Simulation summary

[r²SCAN] Cu₃Mg₂Ca₂ (C2/m): Fermi-level DOS projected onto Ca 3d orbitals (per eV per Ca atom) = 0.57, Fermi-level DOS projected onto Cu 3d orbitals (per eV per Cu atom) = 0.062
[r²SCAN] Al₅Fe₂Zr (Cmme): Fermi-level DOS projected onto Zr 4d orbitals (per eV per Zr atom) = 0.73, Fermi-level DOS projected onto Fe 3d orbitals (per eV per Fe atom) = 1.07, Fermi-level DOS projected onto Al 3p orbitals (per eV per Al atom) = 0.14
[r²SCAN] Al₂PtIrSr (P4/nmm): Fermi-level DOS projected onto Sr 4d orbitals (per eV per Sr atom) = 0.32, Fermi-level DOS projected onto Ir 5d orbitals (per eV per Ir atom) = 0.25, Fermi-level DOS projected onto Pt 5d orbitals (per eV per Pt atom) = 0.20, Fermi-level DOS projected onto Al 3p orbitals (per eV per Al atom) = 0.39
[r2SCAN+rVV10] Te₃Se (Im3̄m): Fermi-level DOS projected onto Te 5s orbitals (per eV per Te atom) = 0.029, Fermi-level DOS projected onto Te 5p orbitals (per eV per Te atom) = 0.50, Fermi-level DOS projected onto Se 4p orbitals (per eV per Se atom) = 0.46